Formula & Space group & Method & Remark & E$_{f}$ [eV/atom] \\
\hline
HfVPt5NiSi8 & Pm & revTPSS & doubtful: it includes the strain energy of another functional's geometry & -0.57 \\